At the r2SCAN-L level, Y2FePt3Ge4 in P-4m2 shows a density of states within about 0.4 eV of the Fermi level of 0.494 states/eV per atom.
At the OFR2 level, Ir3Te2 in #155 shows a density of states within about 0.4 eV of the Fermi level of 0.785 states/eV per atom.
At the r2SCAN+SOC level, W substituting for Ta in HfZrTaSi6 in P2 (1 in 4) shows a density of states within about 0.4 eV of the Fermi level of 0.246 states/eV per atom.
At the r²SCAN level, Sn substituting for Sb in CuSbF6 in Fm-3m (1 in 4) shows a density of states within about 0.4 eV of the Fermi level of 0.218 states/eV per atom, a spin polarisation near the Fermi level of -65.84 %, a net spin moment of the cell of 1.019 μB and a largest spin moment on one atom of 0.342 μB.
According to r²SCAN, a neutral tantalum vacancy in PtRuTa2 in #139 (32-atom supercell) has a density of states within about 0.4 eV of the Fermi level of 0.681 states/eV per atom.
According to HSE06, an oxygen atom occupying a nitrogen lattice site (site 1 of 3) in W5VN6 in #187 (1-in-24 replacement) has a density of states within about 0.4 eV of the Fermi level of 0.369 states/eV per atom.
At the PBEsol level, a nickel atom occupying a zinc lattice site (site 1 of 3) in InZn4Pt3Sr2 in #21 (1-in-12 replacement) shows a density of states within about 0.4 eV of the Fermi level of 0.450 states/eV per atom.
At the r2SCAN-L level, Hg substituting for Au in AuIn2 in Fm-3m (1 in 8) shows a density of states within about 0.4 eV of the Fermi level of 0.330 states/eV per atom.
At the PBEsol level, GaNiRh2Sc4 in #166 shows a density of states within about 0.4 eV of the Fermi level of 0.603 states/eV per atom.
At the PBEsol level, a fluorine atom occupying an oxygen lattice site in RuZrBa2O6 in #139 (1-in-18 replacement) shows a density of states within about 0.4 eV of the Fermi level of 0.318 states/eV per atom, a spin polarisation near the Fermi level of -60.88 %, a net spin moment of the cell of 5 μB and a largest spin moment on one atom of 1.070 μB.
According to MN12-SX, a neutral H interstitial in YHfSb in P4/nmm (24-atom cell) has a density of states within about 0.4 eV of the Fermi level of 0.566 states/eV per atom.
According to LAK, RuCr8 in #139 has a density of states within about 0.4 eV of the Fermi level of 0.803 states/eV per atom.
According to optPBE-vdW, a gallium atom occupying an indium lattice site in BiInAu2Ba in #119 (1-in-5 replacement) has a density of states within about 0.4 eV of the Fermi level of 0.507 states/eV per atom.
At the r2SCAN+SOC level, neutral helium at an interstitial site in Pd2CsF5 in #12 (32-atom supercell) (remark: doubtful: the cells may differ in a second way, such as a distortion that only some of them made, so their differences needn't come from the stated change) shows a density of states within about 0.4 eV of the Fermi level of 0.263 states/eV per atom.
At the r²SCAN level, an aluminum atom occupying a silicon lattice site (site 1 of 2) in WNb3Si2C6 in #156 (1-in-6 replacement) shows a density of states within about 0.4 eV of the Fermi level of 0.391 states/eV per atom.
According to PBEsol, a neutral chromium vacancy (14-fold site) in Cr3Ta13 in #38 (32-atom supercell) has a density of states within about 0.4 eV of the Fermi level of 1.168 states/eV per atom.
At the optB88-vdW level, a platinum atom occupying a copper lattice site in AlCu2Ti3 in #123 (1-in-8 replacement) shows a density of states within about 0.4 eV of the Fermi level of 1.065 states/eV per atom.
At the r2SCAN+SOC level, Ga substituting for Si (site 9 of 10) in Sn3GeSi10 in Cm (1 in 50) shows a density of states within about 0.4 eV of the Fermi level of 0.057 states/eV per atom.
According to r2SCAN+rVV10, a neutral Co vacancy (14-fold site) in FeCo3Al2 in P4/mmm (24-atom cell) (remark: doubtful) has a density of states within about 0.4 eV of the Fermi level of 0.296 states/eV per atom, a spin polarisation near the Fermi level of 3.11 %, a net spin moment of the cell of 19.39 μB and a largest spin moment on one atom of 3.056 μB.
According to HSE06, a neutral carbon vacancy in GaZr4GeC2 in #187 (32-atom supercell) has a density of states within about 0.4 eV of the Fermi level of 0.331 states/eV per atom.
At the PBEsol level, ZrRhCuSi2 in I-4m2 shows a density of states within about 0.4 eV of the Fermi level of 0.479 states/eV per atom.
At the r²SCAN level, neutral copper on the germanium site in Cu2YCaGe2 in #164 (24-atom supercell) shows a density of states within about 0.4 eV of the Fermi level of 0.419 states/eV per atom.
At the BEEF-vdW level, a neutral molybdenum vacancy (next to 2 Mo and 6 Nb) in Mo5W2Nb5 in #12 (36-atom supercell) shows a density of states within about 0.4 eV of the Fermi level of 0.711 states/eV per atom.
According to LDA, ordered SnSe1.5Te0.5 in #9 has a density of states within about 0.4 eV of the Fermi level of 0.431 states/eV per atom.